Calculated properties

1. Si: silicon with 2 B and 1 F added, and 1 Si removed, in charge state −1, structure dcbb18: DFT (r2SCAN) relative energy (starting structure = 0) -0.64 eV
2. HfO2: monoclinic HfO2 with 2 C and 2 F added, and 2 O removed, structure b25f2f: PBEsol relative energy (starting structure = 0) -1.03 eV